DFT results

When the reaction Ru(CH3C(CH2)C(CH2)CH2)* → Ru* + CH3C(CH2)C(CH2)CH2* on Ru/Si-terminated CsCl-type RuSi(110) is calculated with rev-vdW-DF2 (remark: a much lower path may exist; DFT didn't follow the whole path), the Ru-C distance in the transition state (breaking bond) is 2.12 Å, the magnitude of the transition state's imaginary frequency (rigid slab) is 139 cm-1, the net Bader charge on the adsorbate in the transition state is -0.64 e and the zero-point correction to the forward barrier is -0.08 eV.

We ran rev-vdW-DF2 on the reaction Ru(tmm)(CO)* → Ru(CO)* + tmm* on Al-terminated RuAl(100) (tmm: trimethylenemethane) (remark: DFT didn't follow the whole path; an earlier saddle may be higher) and found that its Ru-C distance in the transition state (breaking bond) is 4.03 Å, its magnitude of the transition state's imaginary frequency (rigid slab) is 39 cm-1, its net Bader charge on the adsorbate in the transition state is -3.16 e and its zero-point correction to the forward barrier is -0.04 eV.